vdW-DF2 run on Ba₂NF (R3̄m), biaxial ε∥ = +0.8%, (0001) plane finished: energy relative to the unstrained cell = 0.748 meV/atom, mean in-plane stress, positive in tension = 0.734 GPa
r²SCAN run on 10H-ZnS (P63mc), +1.5% biaxial strain in the (11-20) plane, other dimensions held finished: energy relative to the unstrained cell = 4.887 meV/atom, mean in-plane stress, positive in tension = 2.591 GPa